crystal, method, remark, Ir-C bond length in the transition state (breaking bond) [Å], "magnitude of the imaginary vibrational wavenumber at the saddle point, slab kept rigid [cm-1]", net QTAIM charge on the adsorbate in the transition state [e], ZPE correction to the forward barrier [eV]
decomposition of surface-bound Ir(cyclo-CCH₂CH₂CHCHCH₂CH₂CH) to adsorbed Ir and adsorbed cyclo-CCH₂CH₂CHCHCH₂CH₂CH on iridium (211), rev-vdW-DF2, a much lower path may exist, 2.33, 38, -0.13, -0.09